{"formula": "Zr2NbIn(110)", "sg": "P4/mmm", "case": "12.4 Å film", "xc": "LDA (VWN)", "density of states within about 0.2 eV of the Fermi energy [states/eV per atom]": 1.216}